Calculated properties

* cubic SiC (#216), Al on Si's site at the Si core of the 90° Shockley partial, Burgers vector 1/6⟨112⟩, line along ⟨110⟩, glide plane (111), core structure: glide set, with the double-period reconstruction, one defect per 12.3 Å of line: r²SCAN (remark: this method missed its lab check in Si) binding energy to the dislocation (positive = attractive) at a Fermi level 0.52 eV above the VBM 1.35 eV, binding energy to the dislocation (positive = attractive) at a Fermi level 1.72 eV above the VBM 0.59 eV
* cubic gallium arsenide (GaAs) (#216), Ga on As's site at the Ga core of the Lomer edge dislocation, Burgers vector 1/2⟨110⟩, line along ⟨110⟩, glide plane (001), core structure: 5/7 ring, one defect per 16.0 Å of line: r²SCAN (remark: this method missed its lab check in Si; may be much too strong, as the cell's other dislocations add to the shear; the clean dislocation would itself be charged; the crystal between the cell's cores is strongly sheared) binding energy to the dislocation, positive if they attract, Fermi level 47% of the way up the gap, charge 0 at the core and -1 in the bulk 0.71 eV
* Si (Fd-3m), Nb on Si's site at the perfect screw dislocation, Burgers vector 1/2⟨110⟩, line along ⟨110⟩, core structure: glide set, reconstructed with a double period, one defect per 15.4 Å of line: HSE06 on r²SCAN geometries (remark: the same calculation in r2SCAN missed its lab check) dislocation binding energy of the defect with charge 0, positive if attractive 1.76 eV
* cubic aluminum arsenide (AlAs) (#216), C on As's site at the As core of the 90° Shockley partial, Burgers vector 1/6⟨112⟩, line along ⟨110⟩, glide plane (111), core structure: glide set, with the double-period reconstruction, one defect per 16.1 Å of line: r²SCAN (remark: this method missed its lab check in Si; includes the potential of a charged line, which depends on the cell) dislocation binding energy of the defect with charge -1, positive if attractive 0.98 eV
* cubic Ge (#227), Se on Ge's site at the 90° Shockley partial, Burgers vector 1/6⟨112⟩, line along ⟨110⟩, glide plane (111), core structure: glide set, with the double-period reconstruction, one defect per 16.1 Å of line: HSE06 on r²SCAN geometries (remark: the same calculation in r2SCAN missed its lab check in Si; an electronic state is unsure) dislocation binding energy with the Fermi level at the middle of the band gap, positive if attractive, defect charge +1 in the bulk and 0 at the dislocation core 1.16 eV, dislocation binding energy of the defect with charge 0, positive if attractive 1.41 eV